Calculated properties

* Fr2NiF4 (I4/mmm): r²SCAN (remark: doubtful) effective mass of electrons 6.57 mₑ